r2SCAN+U predicts that trigonal barium manganese tantalate (P-3m1, No. 164) has a gap slope with pressure of -60.9 meV/GPa, a theoretical gap slope with log volume of 8.96 eV, a theoretical least direct gap slope with log volume of 8.97 eV, a log moment slope with log volume of 0.06 and a hydrostatic bulk modulus of 147 GPa.